## gaseous SiMe2(NH2), name: amidodimethylsilicon
binary-encounter-Bethe (BEB) theory on Hartree-Fock orbitals with an ωB97M-V threshold results
remark: not checked against measurements
peak total electron-impact ionization cross section: 12.0 Å²
electron energy at the peak of the ionization cross section: 70 eV

## gaseous SnMe(OMe), name: methoxo(methyl)tin
binary-encounter-Bethe (BEB) theory on Hartree-Fock orbitals with an ωB97M-V threshold results
remark: not checked against measurements
peak total electron-impact ionization cross section: 11.5 Å²
electron energy at the peak of the ionization cross section: 70 eV

## gaseous Zr(SiH3)4, name: tetrakis(silyl)zirconium
binary-encounter-Bethe (BEB) theory on Hartree-Fock orbitals with an ωB97M-V threshold results
remark: not checked against measurements; Hartree-Fock's electronic state may differ from DFT's
peak total electron-impact ionization cross section: 23.6 Å²
electron energy at the peak of the ionization cross section: 58 eV

## gaseous Rh(C5Me5)(cod), name: (1,5-cyclooctadiene)(pentamethylcyclopentadienyl)rhodium
binary-encounter-Bethe (BEB) theory on Hartree-Fock orbitals with an ωB97M-V threshold results
remark: not checked against measurements; Hartree-Fock's electronic state may differ from DFT's
peak total electron-impact ionization cross section: 48.7 Å²
electron energy at the peak of the ionization cross section: 75 eV

## gaseous ZrCl4(AsH3), name: (arsine)tetrachlorozirconium
binary-encounter-Bethe (BEB) theory on Hartree-Fock orbitals with an ωB97M-V threshold results
remark: not checked against measurements; Hartree-Fock's electronic state may differ from DFT's
peak total electron-impact ionization cross section: 20.2 Å²
electron energy at the peak of the ionization cross section: 70 eV

## gaseous Ru(CO)2(PH3), name: dicarbonyl(phosphine)ruthenium
binary-encounter-Bethe (BEB) theory on Hartree-Fock orbitals with an ωB97M-V threshold results
remark: not checked against measurements; Hartree-Fock's electronic state may differ from DFT's
peak total electron-impact ionization cross section: 16.2 Å²
electron energy at the peak of the ionization cross section: 78 eV

## gaseous GeHMe3, name: trimethylgermane
binary-encounter-Bethe (BEB) theory on Hartree-Fock orbitals with an ωB97M-V threshold results
remark: not checked against measurements
peak total electron-impact ionization cross section: 12.9 Å²
electron energy at the peak of the ionization cross section: 68 eV

## gaseous Te(iPr)Cl, name: chloro(isopropyl)tellurium
binary-encounter-Bethe (BEB) theory on Hartree-Fock orbitals with an ωB97M-V threshold results
remark: not checked against measurements
peak total electron-impact ionization cross section: 16.1 Å²
electron energy at the peak of the ionization cross section: 66 eV

## gaseous GeCl3(NHtBu), name: (tert-butylamino)trichlorogermane
binary-encounter-Bethe (BEB) theory on Hartree-Fock orbitals with an ωB97M-V threshold results
remark: not checked against measurements
peak total electron-impact ionization cross section: 23.7 Å²
electron energy at the peak of the ionization cross section: 74 eV

## gaseous GaMe(NH2), name: amido(methyl)gallium
binary-encounter-Bethe (BEB) theory on Hartree-Fock orbitals with an ωB97M-V threshold results
remark: not checked against measurements
peak total electron-impact ionization cross section: 8.80 Å²
electron energy at the peak of the ionization cross section: 73 eV

## gaseous WF(NH2), name: amidofluorotungsten
binary-encounter-Bethe (BEB) theory on Hartree-Fock orbitals with an ωB97M-V threshold results
remark: not checked against measurements; Hartree-Fock's electronic state may differ from DFT's; a ground state's spin is unsure
peak total electron-impact ionization cross section: 8.37 Å²
electron energy at the peak of the ionization cross section: 78 eV

## gaseous LaI2, name: lanthanum diiodide
binary-encounter-Bethe (BEB) theory on Hartree-Fock orbitals with an ωB97M-V threshold results
remark: not checked against measurements; Hartree-Fock's electronic state may differ from DFT's
peak total electron-impact ionization cross section: 17.5 Å²
electron energy at the peak of the ionization cross section: 50 eV

## gaseous Hf(OMe)3, name: trimethoxohafnium
binary-encounter-Bethe (BEB) theory on Hartree-Fock orbitals with an ωB97M-V threshold results
remark: not checked against measurements; Hartree-Fock's electronic state may differ from DFT's
peak total electron-impact ionization cross section: 17.3 Å²
electron energy at the peak of the ionization cross section: 81 eV

## gaseous GaMe2(OSiMe3), name: dimethyl(trimethylsiloxo)gallium
binary-encounter-Bethe (BEB) theory on Hartree-Fock orbitals with an ωB97M-V threshold results
remark: not checked against measurements
peak total electron-impact ionization cross section: 21.7 Å²
electron energy at the peak of the ionization cross section: 76 eV

## gaseous HfCl(NMe2)3, name: chlorotris(dimethylamido)hafnium
binary-encounter-Bethe (BEB) theory on Hartree-Fock orbitals with an ωB97M-V threshold results
remark: not checked against measurements; Hartree-Fock's electronic state may differ from DFT's
peak total electron-impact ionization cross section: 30.8 Å²
electron energy at the peak of the ionization cross section: 74 eV

## gaseous TiHF2, name: difluorohydridotitanium
binary-encounter-Bethe (BEB) theory on Hartree-Fock orbitals with an ωB97M-V threshold results
remark: not checked against measurements; Hartree-Fock's electronic state may differ from DFT's
peak total electron-impact ionization cross section: 5.47 Å²
electron energy at the peak of the ionization cross section: 102 eV

## gaseous Ta(OEt)3, name: triethoxotantalum
binary-encounter-Bethe (BEB) theory on Hartree-Fock orbitals with an ωB97M-V threshold results
remark: not checked against measurements; Hartree-Fock's electronic state may differ from DFT's
peak total electron-impact ionization cross section: 25.8 Å²
electron energy at the peak of the ionization cross section: 77 eV

## gaseous HfCl3(OAc), name: (acetato)trichlorohafnium
binary-encounter-Bethe (BEB) theory on Hartree-Fock orbitals with an ωB97M-V threshold results
remark: not checked against measurements; Hartree-Fock's electronic state may differ from DFT's
peak total electron-impact ionization cross section: 18.4 Å²
electron energy at the peak of the ionization cross section: 80 eV

## gaseous CH2=C=CH2, name: allene
binary-encounter-Bethe (BEB) theory on Hartree-Fock orbitals with an ωB97M-V threshold results
peak total electron-impact ionization cross section: 7.10 Å²

## gaseous Mo(NH2)3, name: triamidomolybdenum
binary-encounter-Bethe (BEB) theory on Hartree-Fock orbitals with an ωB97M-V threshold results
remark: not checked against measurements; Hartree-Fock's electronic state may differ from DFT's
peak total electron-impact ionization cross section: 13.0 Å²
electron energy at the peak of the ionization cross section: 76 eV

## gaseous SiF4(NHMe2), name: (dimethylamine)tetrafluorosilicon
binary-encounter-Bethe (BEB) theory on Hartree-Fock orbitals with an ωB97M-V threshold results
remark: not checked against measurements
peak total electron-impact ionization cross section: 12.7 Å²
electron energy at the peak of the ionization cross section: 102 eV

## gaseous SnF4(py), name: tetrafluoro(pyridine)tin
binary-encounter-Bethe (BEB) theory on Hartree-Fock orbitals with an ωB97M-V threshold results
remark: not checked against measurements
peak total electron-impact ionization cross section: 16.5 Å²
electron energy at the peak of the ionization cross section: 97 eV

## gaseous TeHCl, name: chlorohydridotellurium
binary-encounter-Bethe (BEB) theory on Hartree-Fock orbitals with an ωB97M-V threshold results
remark: not checked against measurements
peak total electron-impact ionization cross section: 8.67 Å²
electron energy at the peak of the ionization cross section: 59 eV

## gaseous GaMe(NiPr2), name: (diisopropylamido)(methyl)gallium
binary-encounter-Bethe (BEB) theory on Hartree-Fock orbitals with an ωB97M-V threshold results
remark: not checked against measurements
peak total electron-impact ionization cross section: 24.0 Å²
electron energy at the peak of the ionization cross section: 75 eV

## gaseous GaMe3(OH2), name: aquatrimethylgallium
binary-encounter-Bethe (BEB) theory on Hartree-Fock orbitals with an ωB97M-V threshold results
remark: not checked against measurements
peak total electron-impact ionization cross section: 14.6 Å²
electron energy at the peak of the ionization cross section: 76 eV

## gaseous ZnEt(nBu), name: butyl(ethyl)zinc
binary-encounter-Bethe (BEB) theory on Hartree-Fock orbitals with an ωB97M-V threshold results
remark: not checked against measurements
peak total electron-impact ionization cross section: 19.3 Å²
electron energy at the peak of the ionization cross section: 76 eV

## gaseous SeCl(SH), name: chloro(sulfanyl)selenium
binary-encounter-Bethe (BEB) theory on Hartree-Fock orbitals with an ωB97M-V threshold results
remark: not checked against measurements
peak total electron-impact ionization cross section: 11.0 Å²
electron energy at the peak of the ionization cross section: 64 eV

## gaseous HfMe(NMe2), name: (dimethylamido)(methyl)hafnium
binary-encounter-Bethe (BEB) theory on Hartree-Fock orbitals with an ωB97M-V threshold results
remark: not checked against measurements; Hartree-Fock's electronic state may differ from DFT's; the spin-orbit correction may lower a closed shell slightly too much
peak total electron-impact ionization cross section: 16.5 Å²
electron energy at the peak of the ionization cross section: 66 eV

## gaseous Al(NEtMe2), name: (ethyldimethylamine)aluminium
binary-encounter-Bethe (BEB) theory on Hartree-Fock orbitals with an ωB97M-V threshold results
remark: not checked against measurements
peak total electron-impact ionization cross section: 18.2 Å²
electron energy at the peak of the ionization cross section: 60 eV

## gaseous Mo(NH2)4, name: tetraamidomolybdenum
binary-encounter-Bethe (BEB) theory on Hartree-Fock orbitals with an ωB97M-V threshold results
remark: not checked against measurements; Hartree-Fock's electronic state may differ from DFT's
peak total electron-impact ionization cross section: 16.6 Å²
electron energy at the peak of the ionization cross section: 75 eV

## gaseous SiH3(hfac), name: (hexafluoroacetylacetonato)silane
binary-encounter-Bethe (BEB) theory on Hartree-Fock orbitals with an ωB97M-V threshold results
remark: not checked against measurements
peak total electron-impact ionization cross section: 18.2 Å²
electron energy at the peak of the ionization cross section: 105 eV

## gaseous HfBr(NMe2)3, name: bromotris(dimethylamido)hafnium
binary-encounter-Bethe (BEB) theory on Hartree-Fock orbitals with an ωB97M-V threshold results
remark: not checked against measurements; Hartree-Fock's electronic state may differ from DFT's
peak total electron-impact ionization cross section: 31.7 Å²
electron energy at the peak of the ionization cross section: 72 eV